Cs<sub>2</sub>CuI<sub>2</sub>Br<sub>4</sub> (space group #139); r2SCAN+rVV10; local magnetic moment on Cu: 0.44 Bohr magnetons; local magnetic moment on Br: 0.10 Bohr magnetons
Cs<sub>3</sub>WCl<sub>2</sub>F<sub>6</sub> (space group #12); r2SCAN+U; local magnetic moment on W: 0.44 Bohr magnetons
Mn<sub>3</sub>Co (space group #63); r2SCAN; local magnetic moment on Co: 1.55 Bohr magnetons
Nb2MoO6 (space group C2/m); r2SCAN+U; local magnetic moment on Mo: 1.63 Bohr magnetons